Calculated properties

Formula & Symmetry & System & Functional & Work function [eV] \\
\hline
VS2 & No. 164 & 2D sheet, 2-layer slab & DFT (r2SCAN) & 5.6 \\